Computed values

## CsScP2Se3S4 (space group C2)
r²SCAN+rVV10 results
hole effective mass along a direction 21° from [10−1]: 1.8 mₑ
hole effective mass along a direction 5° from [101]: 3.8 mₑ
mh* along b: 3.9 mₑ

## CdPdNpO6 (space group P-31c)
DFT (r2SCAN) results
in-plane (ab) hole effective mass: 32 mₑ

## CsRbCo2Cl8 (space group P-1)
r²SCAN+U+rVV10 results
hole effective mass along a direction 13° from [11−1]: 3.6 mₑ
effective hole mass along a direction 21 degrees from the crystallographic b axis: 12 mₑ

## Ca6VN5 (space group P6_3/mcm)
DFT (r2SCAN) results
in-plane (ab) hole effective mass: 10 mₑ
effective mass of holes in the c direction: 0.63 mₑ

## TlMn(CO3)2 (space group P-1)
r²SCAN+U results
mh* (20° from b*): 3.8 mₑ
hole effective mass at 19° from the normal to the ab plane: 6.7 mₑ
hole effective mass along a direction 18° from [1−1−1]: 19 mₑ

## Ho(TeO3)Cl (space group Pnma)
DFT (r2SCAN) results
hole effective mass along the a axis: 2.8 mₑ
effective mass of holes in the c direction: 5.1 mₑ
mh* along b: 9.9 mₑ

## C30H30Dy2N2O16 (space group P-1)
r²SCAN+rVV10 results
hole effective mass along a direction 3° from [01−1]: 5.7 mₑ
hole effective mass along a direction 4° from [011]: 45 mₑ

## SiH4Te (space group Amm2)
r²SCAN+rVV10 results
effective mass of holes in the c direction: 1.0 mₑ
mh* along b: 1.1 mₑ
hole effective mass along the a axis: 2.8 mₑ

## C3H6N10O (space group P21/c)
r²SCAN+rVV10 results
mh* along b: 4.6 mₑ
hole effective mass along the a axis: 8.7 mₑ

## K2BaCeF8 (space group I-4m2)
DFT (r2SCAN) results
in-plane (ab) hole effective mass: 9.2 mₑ
effective mass of holes in the c direction: 17 mₑ

## Ag2BiF5 (space group Pnma)
DFT (r2SCAN) results
mh* along b: 2.7 mₑ
hole effective mass along the a axis: 13 mₑ
effective mass of holes in the c direction: 33 mₑ

## TlSmGeBr6 (space group P312)
r²SCAN+rVV10 results
in-plane (ab) hole effective mass: 1.3 mₑ
effective mass of holes in the c direction: 2.1 mₑ

## KCa(CO3)F (space group P-6m2)
DFT (r2SCAN) results
in-plane (ab) hole effective mass: 1.1 mₑ

## K2Ge4O7 (space group P-3m1)
DFT (r2SCAN) results
in-plane (ab) hole effective mass: 5.0 mₑ
effective mass of holes in the c direction: 1.3 mₑ

## CuCoIrO6 (space group P31c)
r²SCAN+U results
in-plane (ab) hole effective mass: 6.8 mₑ
effective mass of holes in the c direction: 4.9 mₑ

## Tl4Tb3YS8 (space group R-3m)
r²SCAN+rVV10 results
in-plane (ab) hole effective mass: 0.59 mₑ
effective mass of holes in the c direction: 0.20 mₑ

## CaGeSe2 (space group P4/mmm)
DFT (r2SCAN) results
in-plane (ab) hole effective mass: 0.086 mₑ
effective mass of holes in the c direction: 0.11 mₑ

## C12H12Br2N2Zn (space group P-1)
r²SCAN+rVV10 results
hole effective mass along a direction 8° from [101]: 11 mₑ
effective hole mass along a direction 10 degrees from the crystallographic b axis: 35 mₑ

## K2Ge2Se5 (space group P2_1/m)
r²SCAN+rVV10 results
mh* along b: 0.99 mₑ
hole effective mass along a direction 15° from [101]: 14 mₑ
hole effective mass along a direction 15° from [10−1]: 18 mₑ

## Cs5HI4 (space group I4)
r²SCAN+rVV10 results
effective mass of holes in the c direction: 2.6 mₑ

## Rb2TbTmTe4 (space group P2/m)
r²SCAN+rVV10 results
hole effective mass along the a axis: 0.37 mₑ
mh* along b: 0.37 mₑ
effective hole mass along the ab-plane normal: 2.6 mₑ

## Sr2YbTaO6 (space group P21/c)
DFT (r2SCAN) results
effective hole mass along the ab-plane normal: 7.7 mₑ
mh* along b: 25 mₑ

## Ba4YCuW2O12 (space group P4/mmm)
DFT (r2SCAN) results
in-plane (ab) hole effective mass: 1.2 mₑ
effective mass of holes in the c direction: 11 mₑ

## K3TeCl (space group P2_1/m)
r²SCAN+rVV10 results
mh* along b: 0.44 mₑ